Simulation summary

RbNbO₃ [R3m] by hybrid DFT (HSE06) → theoretical band gap 4.0 eV